Simulation summary

Task: estimate the r²SCAN result for MgTi2 (space group I4/mmm, tetragonal).
Answer: volume 18.8 Å³ per atom

Q: What does r²SCAN give for Bi12SnO20 (space group I23)?
A: The mean Bader charge (Bi) is 1.89 e, the mean Bader charge (Sn) is 2.33 e and the mean Bader charge (O) is -1.25 e.

Q: What does r2SCAN+U give for Ca2PbCuF8 (space group P-1, triclinic)?
A: The formation energy is -3.19 eV per atom.

Q: What does r²SCAN give for Fe8Ge2B3 (space group Pmmn, orthorhombic)?
A: The resistivity times mean free path along worst axis is 26.8 ×10⁻¹⁶ Ω m² and the spin polarisation of current is 58 %.

Task: estimate the r2SCAN+rVV10 result for C3H7FeN2O2S (space group P-1).
Answer: largest spin moment within a sphere 0.87 μB

Task: estimate the r2SCAN+rVV10 result for CeSbBr6 (space group C2/m, monoclinic).
Answer: electron mass within layers 2.7 m_e, electron density of states mass 6.2 m_e, effective density of conduction states at 300 K 3.9e+20 per cm³, distance to the next conduction band of its spin 0.07 eV, distance to the conduction bottom of the other spin 0.59 eV and hole density of states mass 25 m_e

Q: What does r2SCAN+rVV10 shifted to the HSE06 gap give for HfZr2S6 (space group C2/m, monoclinic)?
A: The refractive index at 589 nm (at 29° from a) is 2.92, the refractive index at 589 nm (along b) is 3.47 and the refractive index at 589 nm (at 43° from c) is 3.48.

Task: estimate the r²SCAN result for CaNiPd2Ga4 (space group R-3m, rhombohedral).
Answer: volume 17.0 Å³ per atom

Task: estimate the r²SCAN result for Ba6Ag2O (space group P21/c, monoclinic).
Answer: elastic constant (C46) -1.4 GPa

Q: What does r2SCAN+rVV10 give for SnSbTe4 (space group C2/m)?
A: The states at Fermi level with spin-orbit coupling is 0.51 per eV per atom.

Task: estimate the r²SCAN result for V2Pd6Pt (space group C2/m).
Answer: field gradient Vzz (V) 1.55 ×10²¹ V/m², field gradient's asymmetry (V) 0.83, quadrupole coupling size (V) 1.95 MHz and highest NQR line (V) 0.387 MHz

Task: estimate the r²SCAN result for Fe4Rh2Pd3 (space group P-3m1, trigonal).
Answer: interband ε2 (0.5 eV) 34, interband ε2 (0.75 eV) 23, interband ε2 (1 eV) 22, interband ε2 (1.25 eV) 27, interband ε2 (1.5 eV) 34 and interband ε2 (2 eV) 26

Task: estimate the r²SCAN result for MgAg6Zn5 (space group Cmmm).
Answer: electrons per atom (filled shells, Ag 4d) 9.9, band centre from the Fermi level (filled shells, Ag 4d) -5.42 eV, electrons per atom (filled shells, Zn 3d) 10 and band centre from the Fermi level (filled shells, Zn 3d) -7.81 eV

As measured, Fe3Pt (ordered fcc, Pm-3m) has an ordered moment of 0.5 μB (for Pt).
Task: estimate the r²SCAN result for Fe3Pt (space group I4/mmm, tetragonal).
Answer: site moments (Pt) 0.44 μB

Task: estimate the r²SCAN result for HfRhAu (space group P4/nmm, tetragonal).
Answer: resistivity times mean free path along worst axis 19.6 ×10⁻¹⁶ Ω m²

Q: What does r2SCAN+U give for CuZn11Mo12O48 (space group P1, triclinic)?
A: The energy above hull is 6 meV/atom and the density is 4.34 g/cm³.